When the band of the Hf-O stretch of OH bonded to Hf (2 modes per cell) on a-HfO2 terminated by OH at an areal density of 6.7 nm⁻² (cell area 1.2 nm²) is calculated with r²SCAN+rVV10 (remark: one small patch, and a learned potential made the glass), the mean length of the bonds involved in the stretch is 2.013 angstrom, the axial component of the bond's Cartesian interatomic force constant is 14.3 eV/Å² and the contrib. of named motion to band is 68 %.
We ran r²SCAN+rVV10 on the reaction Si-O + NH3 → Si-NH2 + H-O of one molecule with one Si-O bond in amorphous ZrSiO4 (at one 1.64 Å bond picked as typical, with the attacked Si bonded to 4 O, and the leaving O to 1 Si and 2 Zr at angles of 113° and 132° to the bond) (remark: not checked against measurements; a learned potential made the glass; other bonds change too; the search is unsure in glasses with a metal) and found that its relative energy ΔE of the reactant complex (free gas + empty glass = 0) is -1.24 eV.
When the reaction Rh(CH2CHCH2)3* → Rh(CH2CHCH2)2(CH2CHCH)* + H* on Rh(211) precovered with 7.9 O per nm² (1.78 nm² cell) is calculated with r²SCAN+rVV10//rev-vdW-DF2 (remark: the same calculation in rev-vdW-DF2 missed its lab check on clean surfaces' barriers; the slab's lower magnetic state isn't used), the intrinsic activation energy of the surface step, from the adsorbed reactant is 0.34 eV and the apparent activation energy relative to the gas-phase reactant is -2.18 eV.
When C_Si–H complex near the SiO2/4H-SiC(11-20) interface (4H-SiC side, 2.3 Å from interface no. 1) is calculated with r²SCAN (remark: one site in one model; not checked against measurements), the hydrogen binding energy (positive when bound, relative to the free atom) for a charge-conserving reaction at q = 0 is 2.03 eV, the H binding energy Eb (free-atom reference, positive if bound, EF at 4H-SiC midgap) is 2.03 eV and the H binding energy Eb (free-atom reference, positive if bound, EF at the 4H-SiC CBM) is 2.27 eV.
We ran r²SCAN ΔSCF on r²SCAN+rVV10 geometries on a Mg atom (in C7H9MgO3; bonded to C, and to 3 O of the surface) of the adsorbed product of the step O-Mg(EtCp)* + O3 → O-Mg(EtCpO3)* (earlier: Mg(EtCp)2 binds at O-H and loses EtCp as EtCpH) on α-cristobalite SiO2(101) with 4.9 single silanols per nm² (coverage 0.61 per nm²) (remark: its lab check passed, but had no case like this; its calibration, in a metal, may not carry over; the product may have lower forms) and found that its Mg 2p3/2 binding energy (referenced to the vacuum level of the adsorbate-free surface, calibrated to one measured line) is 56.09 eV.
When the reaction Ir(MeCp)(cod)* → Ir(cod)* + (MeCp)* on Ir(111) precovered with 1.2 (MeCp) per nm² (1.61 nm² cell, cod: 1,5-cyclooctadiene) is calculated with optB88-vdW//rev-vdW-DF2 (remark: the same calculation in rev-vdW-DF2 missed its lab check on clean surfaces' barriers; the path may rise further; any barrier to entering the layer is left out; only an estimate, as no saddle converged), the apparent activation energy relative to the gas-phase reactant is 0.05 eV.
When the gas-phase abstraction IrH(PF3)4 + H → Ir(PF3)4 + H2 is calculated with ωB97X-D3(BJ), the net atomic charge of Ir in the first product by Hirshfeld partitioning is -0.24 e, the bond length d_H-H (new bond in product 2) is 0.76 angstrom and the H–H Mayer bond order (newly formed bond, second product) is 1.00.
When one Ne atom in amorphous InGaZnO4 (at one cell's bottleneck, in a ring of 1 Ga, 1 In, 2 Zn and 4 O atoms, centred 1.48 Å from the nearest atom of the undisturbed glass, closest contact Ne to O 2.21 Å) is calculated with PBE0-D3(BJ) on r²SCAN+rVV10 geometries (remark: not checked against measurements; a learned potential made the glass; bonds of the glass change), the permeation energy barrier ΔE_perm (top of the easiest pathway through the glass, with the free gas as zero) is 2.55 eV and the diffusion barrier (highest point on the lowest-barrier path through the glass, relative to the lowest-energy site) is 2.37 eV.
We ran PBEsol on HSE06 geometries on a Li–Be defect pair (Li(Al)–Be(Al)) in 2H-aluminium nitride (net charge -1, spin quantum number 1, approx. C1 local symmetry) and found that its N↑ − N↓ summed over all Al atoms is 0.04 electrons, its N↑ − N↓ summed over all Be atoms is 0.00 electrons, its N↑ − N↓ summed over all Li atoms is 0.07 electrons and its N↑ − N↓ summed over all N atoms is 1.89 electrons.
We ran PBEsol ΔSCF on r²SCAN geometries on a Hf atom (bonded to 5 O at 2.01 to 2.20 Å and 1 Ti at 3.43 Å; 2.5 Å from the defect's centre; 2.8 Å into the orthorhombic Hf0.5Zr0.5O2 from the electrode's outer plane that the polarization points away from) at an O vacancy (1.4 Å outside the electrode's outer plane that the polarization points away from) in a stack of orthorhombic-phase Hf0.5Zr0.5O2 with TiN(111) top and bottom electrodes (remark: atoms' shifts narrowly missed their lab check; one small model of the interface; the stack's own moments are left out; a final state screened by an electron from the metal, up to 1 eV under the poorly screened one; the oxide's binding energies are probably too high) and found that its Hf 4f XPS binding energy difference (solid vs. Fermi level minus gas-phase HfF4 vs. vacuum level) is -8.86 eV.
When an I atom (bonded to Hf; one of 2 alike) of intact adsorbed HfI4 on pristine CoSi2(111) terminated by a complete Si–Co–Si triple layer (adsorbed at an areal density of 0.91/nm²) is calculated with PBEsol ΔSCF on r²SCAN+rVV10 geometries (remark: not checked against measurements; at best metastable, as a reacted form is lower), the I 3d5/2 BE shift (after adding the work function of the surface without adsorbates, reference: I attached to Hf in HfI4 vapor) is -1.73 eV.
When an isolated slab of 4 cation layers cleaved from bulk Fm-3m fluorite CeO2 parallel to (100) (nothing adsorbed on either face) is calculated with r²SCAN+rVV10 (remark: not checked against measurements), the surface excess stress parallel to the cell edge of length 5.43 Å (positive values indicate tension) is 1.17 N/m, the surface stress ⊥ 5.43 Å cell edge (+ tensile, − compressive) is 1.17 N/m and the unsigned shear surface stress along the cell's 5.43 Å side is 4.07 N/m.
We ran PBEsol on HSE06 geometries on a Pd atom occupying a Ga lattice site (Pd(Ga)) in ZB gallium monoarsenide (charge 0, spin 3/2, about Td symmetry, nucleus: Ga with 4 As at 2.45 Å, 6.94 Å from the atom with the most spin, mean of 12 alike) (remark: the ground state is unsure) and found that its net unpaired spin inside the atomic Voronoi polyhedron is 0.001 electrons.
We ran r²SCAN on an O atom (bonded to 3 In and 1 Zn; 3.09 Å from the defect) at an O vacancy (charge +2; the missing O was bonded to 3 In; nearest metals In at 2.4 Å, In at 2.5 Å, Zn at 2.8 Å, In at 3.2 Å and In at 3.4 Å) in amorphous indium zinc oxide with an atomic In:Zn ratio of 2:1 (remark: such values missed their lab check; a learned potential made the glass) and found that its NQCC C_Q for ¹⁷O is -3.15 MHz and its EFG asymmetry parameter η is 0.31.
We ran harmonic transition-state theory on rev-vdW-DF2 on surface decomposition of CH3N(CH3)CH2CH2NCH3* to CH3N(CH3)CH2CHNCH3* + H* on the Al termination of NiAl(100) (remark: this method missed its lab check on barriers) and found that its lg(k_fwd/s⁻¹) at 200 °C is 5.7, its lg(k_fwd/s⁻¹) at 300 °C is 7.0, its lg(k_fwd/s⁻¹) at 400 °C is 8.0 and its log10 kb (s⁻¹ per site, unit coverages) at 300 °C is 0.0.
When the reaction Al(CH3O)* → Al* + CH3O* on Al-terminated D023-ZrAl3(110) is calculated with rev-vdW-DF2 (remark: this method puts whole depositions too far uphill), the reaction energy with each species adsorbed separately is -0.48 eV.
When cleavage fracture on (100) planes in carborundum (SiC) (space group F-43m, No. 216) (d = 1.09 Å between the separated layers, Si outer layer on one surface and C on the opposite one, reconstructed over a 4.35 × 4.35 Å lateral cell) is calculated with HSE06 on r²SCAN geometries (remark: not checked against measurements; may depend on the slab's thickness), the relaxed work of separation W_sep for the lowest-energy structure found with r2SCAN (both surfaces combined) is 7.11 J/m^2.
When aqueous-phase rupture of the Si–O linkage by H3PO4 in hafnium silicate modeled as the cluster Si(OH)3-OHf(OH)3 (1 M etchant, 3 more waters treated explicitly, associative channel) is calculated with LC-ωPBE-D3(BJ)/SMD//B3LYP-D4 (remark: this method missed its lab check; the change with temperature is unreliable; the metal has fewer neighbors than in many solids, so may react far more easily than its film; the metal may hold too few waters; forms with a further bridge, which can be much lower, were left out), the log10 of the Eyring rate constant per bond (s⁻¹) at 80 °C and 1 M etchant is 1.6 and the log10 of the Eyring rate constant per bond (s⁻¹) at 160 °C and 1 M etchant is 3.6.
We ran r²SCAN on a C–B defect pair (C(i)–B(C)) in cubic diamond (carbon) (charge 0, C1 but nearly Cs symmetry, local vibrational mode: the highest of 2, mainly a stretch of C-C) and found that its change in harmonic wavenumber when the defect's carbon-12 atom is replaced by carbon-13 is -46.4 1/cm and its harmonic frequency shift on substituting ¹³C for ¹²C at a neighbouring site 1.25 Å from the defect C atom is -29.3 1/cm.
We ran transition-state theory on r²SCAN+rVV10 on the reaction Zn(C2H5)2(g) + H* → ZnC2H5* + C2H6(g) (exchange with a surface group; the molecule's C atom bonds to the surface group's H atom, and the rest of the molecule stays on the surface) at a surface P atom on H-covered In0.5Ga0.5P(001)-2×2 (one H on each dimer, 1.28 nm² cell) (remark: not checked against measurements; one random arrangement of the alloy) and found that its log10 of the reaction rate per free site (s⁻¹) from the gas phase at 1 Torr and 400 °C is 1.5, its log10 of the reaction rate per free site (s⁻¹) from the gas phase at 1 Torr and 550 °C is 1.5, its log10 of the reaction rate per free site (s⁻¹) from the gas phase at 1 Torr and 700 °C is 1.6, its lg(k/s⁻¹) for passage over the barrier from the adsorbed state at 400 °C is 7.6, its lg(k/s⁻¹) for passage over the barrier from the adsorbed state at 550 °C is 8.5 and its lg(k/s⁻¹) for passage over the barrier from the adsorbed state at 700 °C is 9.2.
We ran HSE06 on r²SCAN geometries on an O atom (bonded to 4 In; 3.61 Å from the defect) at an O vacancy holding one H (charge -1; as H on metal; the missing O was bonded to 4 In; nearest metals In at 1.6 Å, In at 2.0 Å, In at 2.3 Å, In at 2.7 Å and In at 3.8 Å) in a-In–Ga–Zn–O with cation ratio In:Ga:Zn = 4:1:1 (remark: such values missed their lab check; a learned potential made the glass; it may ionize in a larger cell; metals trap two of the electrons, and in HSE06 such forms are almost never as stable as charge +1) and found that its NQCC C_Q for ¹⁷O is -2.96 MHz.
We ran transition-state theory on RPBE//r²SCAN+rVV10 on the etch step (*Ge)2(*GeH)Ge• + C2F6(g) → (*Ge)2(*GeH)GeF + CF3(CF2)(g) (the dangling bond taking F from C2F6) on Ge(100)-(2×1), with one H on each dimer atom (1.28 nm² cell) (remark: r2SCAN+rVV10 missed its lab check on barriers; semilocal DFT tends to lower or remove radicals' barriers) and found that its log10 of the reaction rate per free site in s⁻¹ from the gas phase at 1 Torr and 25 °C is -18.6, its log10 of the reaction rate per free site in s⁻¹ from the gas phase at 1 Torr and 250 °C is -9.5 and its log10 of the reaction rate per free site in s⁻¹ from the gas phase at 1 Torr and 600 °C is -4.4.
We ran RPBE-D3//r²SCAN+rVV10 on XeF2 adsorbed on GaN(0001), with OH on three in four of the top Ga atoms and H2O on the rest (coverage 0.95 per nm², reacted: split into Xe (unbound) and 2 × F (on Ga), 2 Xe-F bonds opened) (remark: not checked against measurements; the slab has an unscreened polarization field; the surface is metastable, as it has a lower form; other products may be lower) and found that its adsorption energy of the reacted state relative to the gas-phase molecule (negative if exothermic) is -0.23 eV.
We ran ωB97M-V//ωB97X-D3(BJ) on dissociative ionization of gaseous Mn(SiH3)(CO)4 by electron impact to give Mn(CO)4 + SiH3⁺ + 2 e⁻ (remark: not checked against measurements; a ground state's spin is unsure) and found that its 0 K thermochemical threshold energy is 10.64 eV.